Formula	Symmetry	Case	Method	Result	observed
CuTeSeCl	P21/c	-	r²SCAN+D4	calculated density 5.01 g/cc; E_hull (compound itself excluded from the hull) -23 meV atom⁻¹	-
Ga₂Si₂Sr₃	#71	-	PBEsol	ρph(300 K) along the most conductive axis 27.21 uOhm cm; electrical resistivity anisotropy ratio (max/min) 9.13; electron-phonon resistivity at 77 K in the Ziman approximation 8.86 uOhm cm; temperature coefficient of the phonon-limited resistivity at 300 K 0.358 % per K; electron momentum relaxation time at 300 K (Drude model) 14.7 fs; DFT-PBEsol intraband plasma frequency 2.56 eV	-
CdO₂Sr	#141	-	HSE06	calculated energy gap 2.71 eV	-
K₂O₄Pd₃	#166	-	HSE06	calculated energy gap 2.80 eV	-
INTh	#129	-	DD-r²SCANH with spin-orbit coupling	calculated energy gap 3.92 eV	-
rock-salt SrO	Fm-3m	-	r2SCAN	optical dielectric constant calculated with r2SCAN 3.52	electronic permittivity 3.31 (square of refractive index)
BeH2	I-42d	temperature: 300, mass of: H, mass: 4.0	Boltzmann equation in r²SCAN, with H's mass set to 4	relative coherence contribution to the lattice thermal conductivity at 300 K (BTE, r2SCAN, one element's mass changed) 5 %; four-phonon contribution to the total scattering rate of heat-carrying phonons at 300 K with one element's mass modified (BTE, r2SCAN) 32 %; mean free path Λ50 at which the normalized cumulative κ_lat reaches 0.5 (r²SCAN BTE, one element's mass modified, T = 300 K) 9.2 nm; BTE-calculated LTC along the a axis at 300 K using r2SCAN with one element assigned a different mass 9.52 W m⁻¹ K⁻¹; b-axis lattice thermal conductivity at 300 K (BTE, r2SCAN) with the atomic mass of one element changed 9.52 W m⁻¹ K⁻¹; c-axis lattice thermal conductivity at 300 K from the Boltzmann transport equation in r2SCAN with the atomic mass of one element altered 7.46 W m⁻¹ K⁻¹	-
As₄CaTh₃	#221	-	r2SCAN	electrical resistivity at 300 K 19.4 uOhm cm	-